First-principles data

We ran DFT (r2SCAN) on TlAlNi₃Y (Imma) and found that its average DOS within approximately ±0.4 eV of the Fermi level is 0.776 states/eV per atom and its mixing enthalpy with respect to Cmmm YNi₃Al₂ and Cmmm YNi₃Tl₂ is 9.503 meV atom⁻¹.